Simulation summary

ordered Ba0.75Sr0.25Zn2 in No. 156 / DFT-r2SCAN / reflectance (λ = 450 nm) 57 % / reflectance (λ = 550 nm) 58 % / reflectance (λ = 633 nm) 57 % / reflectance (λ = 650 nm) 57 %
LaScHfIr2 in No. 119 / DFT-r2SCAN / reflectance (λ = 450 nm) 46 % / reflectance (λ = 550 nm) 49 % / reflectance (λ = 633 nm) 47 % / reflectance (λ = 650 nm) 49 %
HfTa5Mn6 in No. 65 / DFT-r2SCAN / reflectance (λ = 450 nm) 60 % / reflectance (λ = 550 nm) 58 % / reflectance (λ = 633 nm) 57 % / reflectance (λ = 650 nm) 57 %
Cu8Zn2Ga in No. 71 / DFT-r2SCAN / reflectance (λ = 450 nm) 52 % / reflectance (λ = 550 nm) 74 % / reflectance (λ = 633 nm) 86 % / reflectance (λ = 650 nm) 87 %
LiCo2Ge in Fm-3m / DFT-r2SCAN / reflectance (λ = 450 nm) 46 % / reflectance (λ = 550 nm) 53 % / reflectance (λ = 633 nm) 59 % / reflectance (λ = 650 nm) 58 %
Y2AcS4 in Cmcm / DFT-r2SCAN / reflectance (λ = 450 nm) 15 % / reflectance (λ = 550 nm) 11 % / reflectance (λ = 633 nm) 8 % / reflectance (λ = 650 nm) 8 %
Zr2MoB2 in No. 127 / DFT-r2SCAN / reflectance (λ = 450 nm) 49 % / reflectance (λ = 550 nm) 45 % / reflectance (λ = 633 nm) 46 % / reflectance (λ = 650 nm) 48 %
Ti4Rh5Ga in No. 123 / DFT-r2SCAN / reflectance (λ = 450 nm) 49 % / reflectance (λ = 550 nm) 44 % / reflectance (λ = 633 nm) 41 % / reflectance (λ = 650 nm) 41 %
SrTaIr2Al in I-4m2 / DFT-r2SCAN / reflectance (λ = 450 nm) 48 % / reflectance (λ = 550 nm) 47 % / reflectance (λ = 633 nm) 47 % / reflectance (λ = 650 nm) 45 %
Zr2SnSb2 in No. 127 / DFT-r2SCAN / reflectance (λ = 450 nm) 50 % / reflectance (λ = 550 nm) 47 % / reflectance (λ = 633 nm) 51 % / reflectance (λ = 650 nm) 51 %
Ca3Rh2Cu in No. 123 / DFT-r2SCAN / reflectance (λ = 450 nm) 57 % / reflectance (λ = 550 nm) 64 % / reflectance (λ = 633 nm) 69 % / reflectance (λ = 650 nm) 69 %
Ti3TaTe8 in No. 166 / r2SCAN+rVV10 / reflectance (λ = 450 nm) 32 % / reflectance (λ = 550 nm) 32 % / reflectance (λ = 633 nm) 27 % / reflectance (λ = 650 nm) 28 %